Calculated properties

Compound	Space group	Method	Remark	Magnetic moment per atom [μB per atom]
MgHfB4	P6/mmm, no. 191	r2SCAN meta-GGA	-	0.00
SrPo6Te2	P4/nmm, no. 129	DFT (PBEsol)	-	0.00
Rb3SeS2	P-62m	r2SCAN+rVV10	-	0.00
CrTh2N3	Immm, no. 71	r2SCAN meta-GGA	-	0.00
NaDyTi2O6	Pmc2_1, no. 26	r2SCAN meta-GGA	4f moments left out	0.00
MgTa3H8	Pm-3m, no. 221	r2SCAN meta-GGA	-	0.00
Sc3C2Cl	P-3m1, no. 164	r2SCAN meta-GGA	-	0.00
BaMgHgP	P4/nmm, no. 129	r2SCAN+rVV10	-	0.00
YGeTe3	R-3	r2SCAN+D4	-	0.00
Cs2SrHfO4	C222_1, no. 20	r2SCAN meta-GGA	-	0.00
Pd3Sb	I4/mmm, no. 139	r2SCAN meta-GGA	-	0.00
Hg2IF3	Cm, no. 8	r2SCAN+D4	-	0.00
PdHBr	P3m1, no. 156	r2SCAN+rVV10	-	0.00
InZrSe2	R-3m	r2SCAN+rVV10	-	0.00
TlCuHfSe3	Cmcm	r2SCAN meta-GGA	-	0.00
Rb2BiReO6	R3m, no. 160	r2SCAN meta-GGA	-	0.00